First-principles data

crystal  symmetry  system  functional  result  expt.
triclinic Ta3SiBi2  P1  without spin polarization  r²SCAN+rVV10  theoretical density 11.84 g/cm³; atomisation energy per atom 6.05 eV atom⁻¹; density of states at the Fermi level 0.481 per eV per atom  -
TeO3  Im-3  -  r2SCAN meta-GGA  theoretical density 6.02 g/cm³; energy relative to competing phases 40 meV atom⁻¹; atomisation energy per atom 3.59 eV atom⁻¹  TeO3 (α): density 5.07 g/cm³
tetragonal Pt4Si  P4/mmm  -  r2SCAN meta-GGA  theoretical density 17.45 g/cm³; energy relative to competing phases 12 meV atom⁻¹; atomisation energy per atom 5.95 eV atom⁻¹; density of states at the Fermi level 0.49 per eV per atom  -
monoclinic ZrY2GeSe6  C2/m  -  r²SCAN+rVV10  theoretical density 5.07 g/cm³; energy relative to competing phases 62 meV atom⁻¹; atomisation energy per atom 5.05 eV atom⁻¹  -
hexagonal Hf5Mg3B8  P-6m2  -  r2SCAN meta-GGA  theoretical density 8.41 g/cm³; energy relative to competing phases 10 meV atom⁻¹; atomisation energy per atom 6.20 eV atom⁻¹; density of states at the Fermi level 0.15 per eV per atom  -
MgAl2SiN4  Pmn21  -  r2SCAN meta-GGA  theoretical density 3.21 g/cm³; energy relative to competing phases 4 meV atom⁻¹; atomisation energy per atom 5.59 eV atom⁻¹  -
YSbSe4  Pnma  -  r²SCAN+rVV10  theoretical density 5.54 g/cm³; energy relative to competing phases 16 meV atom⁻¹; atomisation energy per atom 4.02 eV atom⁻¹  -
triclinic WGa2CaTe6  P-1  -  r2SCAN meta-GGA  theoretical density 5.68 g/cm³; energy relative to competing phases 61 meV atom⁻¹; atomisation energy per atom 3.50 eV atom⁻¹; density of states at the Fermi level 0.05 per eV per atom  -